Computed values

[r2SCAN] Ni-site Al in the asymmetrical (1 -4 1)/(-11 -4 5) GB (Σ27, 35.4°) of NiAl with the CsCl structure, 7.66 antisite defects per nm², lowest-energy structure found (remark: not checked against measurements; may depend on the cell's size): segregation energy from a substitutional site in bulk NiAl (negative if bound) (mean per antisite atom) = -1.17 eV
[HSE06-D3(BJ)//r2SCAN+rVV10] otherwise adsorbate-free Ge(001)-(2×1), reaction BCl2* → BCl* + Cl* (decomposition of an adsorbed fragment; the group's Cl moves to a surface Ge atom that is two bonds from its site, and its B atom bonds to a surface Ge atom that is two bonds from its site) at the two atoms of one dimer (Ge-BCl2 and Ge-Cl), 2.56 nm² slab cell (remark: not checked against measurements): reaction energy = 0.82 eV, reaction energy (to the product, at the best site found) = 0.39 eV
[transition-state theory on ωB97M-V//r2SCAN+rVV10] hydroxylated monoclinic HfO2(-111) with 2.3 terminal and 2.3 bridging OH/nm², reaction O-H* + AlEt3 → O-AlEt2* + C2H6 (first ligand exchange), 1.31 nm² slab cell (remark: r2SCAN+rVV10 missed its lab check on barriers; other bonds change too): log10 of the rate constant of crossing the barrier in s⁻¹ (from the adsorbed state, 100 °C) = 5.4, log10 of the rate constant of crossing the barrier in s⁻¹ (from the adsorbed state, 200 °C) = 6.9, log10 of the rate constant of crossing the barrier in s⁻¹ (from the adsorbed state, 300 °C) = 7.9, log10 of the rate constant of crossing the barrier in s⁻¹ (from the adsorbed state, 400 °C) = 8.6
[r2SCAN] Al3Sc (Pm-3m), Mg migration by the vacancy mechanism, on Al's site, paired with a vacancy of Al: Bader charge of Mg (at the transition state) = 1.41 e, magnetic moment of Mg (at the transition state) = 0.0 μB, relaxation volume (at the transition state) = 8.5 Å³, shortest Mg-Al distance (at the transition state) = 2.87 Å, shortest Mg-Sc distance (at the transition state) = 2.94 Å
[a collision-limit estimate on PBE0-D3(BJ)] gas-phase reaction SnCl3(NEtMe) → SnCl3 + NEtMe (remark: not checked against measurements): log10 of an upper bound on the high-pressure rate constant in s⁻¹ (200 °C) = -5.5, log10 of an upper bound on the high-pressure rate constant in s⁻¹ (300 °C) = -1.1, log10 of an upper bound on the high-pressure rate constant in s⁻¹ (400 °C) = 2.0
[harmonic transition-state theory on r2SCAN+rVV10//rev-vdW-DF2] the reaction cyclo[C(CH(CH3)2)CH(O)CHC(CH3)CHCH]* + O* → cyclo[C(CH(CH3)2)CH(O)CHC(CH2)CHCH]* + OH* on Ru(0001) (remark: the same calculation in rev-vdW-DF2 missed its lab check on barriers): log10 of the forward rate constant in s⁻¹ (200 °C, per site at unit coverages) = -0.5, log10 of the forward rate constant in s⁻¹ (300 °C, per site at unit coverages) = 1.8, log10 of the forward rate constant in s⁻¹ (400 °C, per site at unit coverages) = 3.5, log10 of the backward rate constant in s⁻¹ (300 °C, per site at unit coverages) = 2.8
[r2SCAN+rVV10 on rescaled PBEsol geometries] Rh (Fm-3m), (401) surface, unreconstructed, vicinal to (100) (remark: not checked against measurements): work function = 4.88 eV; vs lab value: Rh (Fm-3m): work function 4.98 eV (thermionic emission)
[optB88-vdW//rev-vdW-DF2] dissociation of adsorbed CNH2 into adsorbed CNH and H on the Hf/N-terminated HfN(100) surface (remark: not checked against measurements; the program warned about an electronic state): reaction energy (each species adsorbed separately) = -1.08 eV